{"formula": "monoclinic HfO2", "sg": "P21/c", "case": "Cu on Hf's site, charge -2, spin 1/2, about C1 symmetry, nucleus: Hf with 7 O at 2.01 to 2.27 Å, 3.6 Å from the atom with the most spin", "xc": "PBEsol on HSE06 geometries", "remark": "hardly checked against measurements for such a metal; the isotropic part lacks core polarization", "isotropic ¹⁷⁷Hf hyperfine coupling a [MHz]": 11.6, "axial ¹⁷⁷Hf hyperfine coupling b (A∥ = a + 2b) [MHz]": 0.93}